DFT results

Zn4Ag2Mg3 (C2/m, No. 12) was studied in r2SCAN meta-GGA, where its imaginary part of the dielectric constant due to interband transitions at 3 eV equals 9.8 and its imaginary part of the dielectric constant due to interband transitions at 5 eV equals 1.7.
In2Sc5 (R-3m, No. 166) was studied in r2SCAN meta-GGA, where its imaginary part of the dielectric constant due to interband transitions at 3 eV equals 11 and its imaginary part of the dielectric constant due to interband transitions at 5 eV equals 7.5.
Within r2SCAN meta-GGA, Ga3IrScY2Ge2 (Amm2, No. 38) is found to have an imaginary part of the dielectric constant due to interband transitions at 3 eV of 21 and an imaginary part of the dielectric constant due to interband transitions at 5 eV of 9.4.
Sn5InFe3 (P6/mmm, No. 191) was studied in r2SCAN meta-GGA, where its imaginary part of the dielectric constant due to interband transitions at 0.5 eV equals 67, its imaginary part of the dielectric constant due to interband transitions at 0.75 eV equals 57, its imaginary part of the dielectric constant due to interband transitions at 1 eV equals 40, its imaginary part of the dielectric constant due to interband transitions at 1.25 eV equals 33, its imaginary part of the dielectric constant due to interband transitions at 1.5 eV equals 33 and its imaginary part of the dielectric constant due to interband transitions at 2 eV equals 28.